We ran r2SCAN+rVV10+SOC on the (110) face of orthorhombic Nb₃SiN (space group Cmcm) (9.4 Å thick film) and found that its density of states within about 0.2 eV of the Fermi level is 0.555 states/eV per atom.
We ran hybrid DFT (HSE06) on the (100) face of monoclinic In₂GeTe₆ (space group C2/c) (12.4 Å thick film) (remark: doubtful: it includes the strain energy of another functional's geometry) and found that its surface energy is 0.40 J/m².
When the (11-20) face of trigonal HfZrNb₂N₄ (space group P3m1) (7.6 Å thick film) is calculated with hybrid DFT (HSE06), the work function is 3.84 eV.
We ran DFT (LDA) on a neutral Cu interstitial in K2Y4Cu4Se9 (space group C2/m) (38-atom cell, from the pure elements) (remark: doubtful: it includes the strain energy of another functional's geometry) and found that its defect formation energy is 1.10 eV.
We ran rVV10 on a vanadium-for-S substitution in 2H-gallium monosulfide (1 in every 16 substituted) (remark: doubtful: the moment doesn't fit the electron count, so bands are partly filled on this k-mesh) and found that its net spin moment of the cell is 3.875 μB and its largest spin moment on one atom is 2.875 μB.
We ran HISS on Ti substituting for V in a sheet of V2CdBr6 (1 in 10) and found that its electron affinity is 2.87 eV.
When the (100) face of tetragonal RuCo₂Cu (space group I-4m2) (7.0 Å thick film) is calculated with rev-vdW-DF2 (remark: doubtful: it includes the strain energy of another functional's geometry), the surface energy is 2.51 J/m².
When the (10-10) face of trigonal CoAl₅ (space group P-3m1) (12.1 Å thick film) is calculated with DFT-PBEsol, the density of states within about 0.2 eV of the Fermi level is 0.593 states/eV per atom, the spin polarisation near the Fermi level is -7.21 % and the largest spin moment on one atom is 0.741 μB.
We ran DFT-PBEsol on Au2Cu2Sn (space group P4/mbm) (remark: without LO-TO splitting) and found that its top optical phonon is 213 cm⁻¹.
We ran DFT (r2SCAN) on the (100) face of orthorhombic CaRhBi (space group Pnma) (14.6 Å thick film) and found that its mean distance to the nearest neighbour is 2.793 Å, its distance between the film's outermost nuclei is 14.70 Å and its shortest distance between two atoms is 2.608 Å.
When orthorhombic Ga₃BP₄ (space group Amm2) is calculated with DFT-PBEsol, the shear modulus (Hill average) is 43.33 GPa, the Young's modulus (Hill average) is 111.6 GPa, the highest zone-centre vibration of the computed cell is 627.2 cm⁻¹, the energy of mixing from GaP and BP in the P42/mnm structure is 146.1 meV/atom, the Poisson's ratio (Hill average) is 0.288 and the Vickers hardness (empirical estimate) is 6.542 GPa.
When the (010) face of orthorhombic BeHgS₂ (space group Pmn2₁) (15.3 Å thick film) is calculated with DFT (LDA), the electron affinity is 4.58 eV.
We ran r2SCAN+SOC on the (100) surface of SrScSn (space group P4/nmm) (9.5 Å film) and found that its electron affinity is 2.94 eV.
We ran DFT (r2SCAN) on the (010) face of orthorhombic BaMgO₂ (space group Pnma) (6.9 Å thick film) (remark: doubtful: the cells may differ in a second way, such as a distortion that only some of them made, so their differences needn't come from the stated change) and found that its ionization potential is 4.82 eV.
When a neutral Se vacancy (site 2 of 4) in KLaGeSe4 (space group P21) (28-atom cell, from the pure elements) is calculated with r2SCAN+SOC (remark: doubtful: it includes the strain energy of another functional's geometry), the defect formation energy is 1.55 eV.
When trigonal Cu₃AlGa₂Te₆ (space group P31m) is calculated with PET-OMat-S (machine-learned potential), the volume is 28.4 Å³ per atom.
When a Cu-for-Si substitution (Cu_Si) (site 2 of 3) in cubic Fe₁₁Si₅ (space group Pm-3m) (1 in every 10 substituted) is calculated with DFT (r2SCAN), the density of states within about 0.4 eV of the Fermi level is 0.713 states/eV per atom and the largest spin moment on one atom is 2.732 μB.
When monoclinic TaMoS₄ (space group Pc) is calculated with rVV10 (remark: without LO-TO splitting), the top optical phonon is 381 cm⁻¹.
When neutral interstitial In (Inᵢ) in rhombohedral BaAu₂In (space group R-3m) (32-atom simulation cell) is calculated with DFT-PBEsol, the density of states within about 0.4 eV of the Fermi level is 0.538 states/eV per atom.
We ran hybrid DFT (HSE06) on Si substituting for Te in Bi2O2Te (space group I4/mmm) (1 in 5) and found that its lattice constant a is 4.016 Å, its lattice constant c is 13.30 Å, its mean distance from the doped site to its 22 nearest neighbours is 3.905 Å and its change in volume per atom is 6.826 %.
When neutral Se on the Sn site (Se_Sn) (site 2 of 2) in trigonal TaSn₂S₃Se₃ (space group P3m1) (36-atom simulation cell) is calculated with r2SCAN+D3(BJ), the mean outward shift of the defect site's first shell of neighbours is -0.014 Å and the largest shift of a host atom is 0.053 Å.
We ran MS-PBEl on orthorhombic Hf₂Cu₂GeSiBiSb (space group I2₁2₁2₁) and found that its density of states within about 0.4 eV of the Fermi level is 0.273 states/eV per atom.
When TiNi2Al5 (space group I4/mmm) is calculated with DFT-PBEsol, the elastic constant C33 is 223.3 GPa, the elastic constant C44 is 103.5 GPa, the Poisson's ratio (Hill average) is 0.223, the longitudinal speed of sound in a polycrystal is 7.422 km/s, the transverse speed of sound in a polycrystal is 4.431 km/s and the elastic Debye temperature is 611.3 K.
When a Sn-for-Ga substitution (Sn_Ga) (4-fold site) in orthorhombic Sr₂Pt₄Ga₃Bi (space group C222) (1 in every 9 substituted) is calculated with DFT-PBEsol, the lattice constant a is 6.400 Å, the lattice constant b is 6.353 Å, the lattice constant c is 10.34 Å, the mean distance from the doped site to its 4 nearest neighbours is 2.794 Å and the change in volume per atom is 1.261 %.
When the (110) face of orthorhombic LaZnAl (space group Pnma) (7.9 Å thick film) is calculated with r2SCAN+SOC (remark: doubtful: it includes the strain energy of another functional's geometry), the surface energy is 1.32 J/m².
We ran DFT-PBEsol on a Sn-for-In substitution (Sn_In) (site 2 of 5) in tetragonal Sr₂MgIn₇ (space group P-4m2) (1 in every 28 substituted) and found that its substitution energy is 0.16 eV.
When trigonal HfSTe (space group P3m1) is calculated with rVV10, the volume is 27.0 Å³ per atom.
When a neutral Ga vacancy defect (Vac_Ga) (site 2 of 5) in tetragonal Sc₃ZrGa₁₂ (space group P4/mmm) (relative to the pure elements, supercell of 32 atoms) is calculated with DFT-PBEsol (remark: doubtful), the defect formation energy is 0.83 eV.
When P substituting for C (next to 4 Si) in Ge3Si11C2 (space group P1) (1 in 4) is calculated with BEEF-vdW (remark: doubtful: it includes the strain energy of another functional's geometry), the substitution energy is -1.37 eV.
We ran DFT-PBEsol on orthorhombic AlAsO₄ (aluminum orthoarsenate) (space group Cmmm) and found that its hole mass (harmonic mean over directions) is 1.243 m_e, its shear modulus (Hill average) is 145.4 GPa, its Young's modulus (Hill average) is 357.7 GPa, its Poisson's ratio (Hill average) is 0.230 and its longitudinal speed of sound in a polycrystal is 9.034 km/s.
When the (10-10) surface of Mg3Y3Pt2Al (space group P-62m) (6.4 Å film) is calculated with HISS+SOC, the calculated band gap is 0.00 eV.
We ran hybrid DFT (HSE06) on GdRuO4 (space group P21/c) (remark: not the ground state; doubtful: it includes the strain energy of another functional's geometry) and found that its energy of formation is -2.03 eV per atom.